| Formula | System | Functional | Remark | Adsorbate-induced vacuum level shift relative to the adsorbate-free surface [eV] |
|---|---|---|---|---|
| (101)-oriented α-cristobalite SiO2 with a single-silanol surface concentration of 4.9 × 10¹⁴ cm⁻² | adsorbed product of the step Ta-O-H* + Hf(NMe2)4 → Ta-O-Hf(NMe2)3* + HNMe2 (earlier: TaCl5 binds at O-H and loses Cl as HCl, then H2O replaces the grafted group's Cl with OH, releasing HCl (four times)), surface concentration Γ = 0.61 nm⁻² | r2SCAN on r2SCAN+rVV10 geometries | the product may have lower forms | -0.55 |
| clean (0001)-oriented α-Al2O3 surface | reacted SiMe2(NMe2)2 (split into C4H12NSi (on Al and O) and C2H6N (on Al)), surface concentration Γ = 0.73 nm⁻² | r2SCAN on r2SCAN+rVV10 geometries | other products may be lower | -0.26 |
| (001)-oriented monoclinic HfO2 after surface hydroxylation (7.6 × 10¹⁴ OH/cm² in bridging sites) | adsorbed product of the step O-H* + Hf(NMe2)4 → O-Hf(NMe2)3* + HNMe2, surface concentration Γ = 0.95 nm⁻² | r2SCAN on r2SCAN+rVV10 geometries | the product may have lower forms | -0.42 |
| Si(100)-(2×1), with one OH and one H on each dimer, and every OH on the same side of the row | intact adsorbed InMe3, coverage 0.85 per nm² | r2SCAN on r2SCAN+rVV10 geometries | - | 0.33 |
| amorphous Si3N4 with 4.3 NH2 and 4.3 NH per nm² | reacted O2 (split into O (on N) and O (on Si)), coverage 0.86 per nm² | r2SCAN on r2SCAN+rVV10 geometries | one small patch, and a learned potential made the glass; the surface is metastable, as it has a lower form; other products may be lower | 0.60 |
| clean (100)-oriented MgO surface | intact adsorbed AlCl3, surface concentration Γ = 0.71 nm⁻² | r2SCAN on r2SCAN+rVV10 geometries | - | 1.00 |